| Compound | Space group | Case | Theory | Remark | Mean electron effective mass [electron masses] |
|---|---|---|---|---|---|
| MgCd2Zn4Te7 | R3m | at 4 GPa | DFT (r2SCAN) | - | 0.13 |
| tetragonal GeSi6Sn | I-4 | under biaxial strain of +1.2% in the (100) plane | hybrid DFT (HSE06) | - | 0.26 |
| monoclinic In2Se5 | Cc | uniaxially strained by -2% along [100] | HLE16 | - | 0.64 |
| tetragonal Cu2MgO2Se2Sr2 | I4/mmm | at p = 4 GPa | DFT-PBEsol | - | 0.20 |
| triclinic CuLiMgSSnTe3 | P1 | - | DFT-PBEsol | doubtful | 0.14 |
| monoclinic AgO3Se | P21/m | lattice fixed to that of AgTeO3 | DFT-PBEsol | doubtful | 1.68 |
| zinc-blende BeSe | F-43m | -3% biaxial strain in the (111) plane | DFT-PBEsol | - | 0.33 |
| orthorhombic Al3As3Ga4P4 | Imm2 | - | DFT (r2SCAN) | - | 0.39 |
| rhombohedral NaSSeY | R3m | - | MGGAC | - | 0.56 |
| trigonal AgF3Li2 | P-3m1 | at p = 4.5 GPa | DFT (r2SCAN) | doubtful: two programs disagree under PBEsol | 1.20 |
| cubic FeO6Pb2Sb | Fm-3m | - | DFT-PBEsol | not the ground state; doubtful | 0.51 |
| triclinic C8H12S4 | P-1 | at p = 0.5 GPa | rVV10 | - | 2.46 |
| rhombohedral BiFeO3 | - | shear strain of +5.4% between the [1-100] and [11-20] directions | hybrid DFT (HSE06) | - | 2.11 |
| orthorhombic GaS | Cmcm | - | AK13 | doubtful | 0.61 |
| rhombohedral Ge2H2S3 | R-3 | under biaxial strain of -0.75% in the (0001) plane | r²SCAN+D3(BJ) | - | 0.73 |
| tetragonal O4Sn3Zn | P4mm | - | rev-vdW-DF2 | - | 0.57 |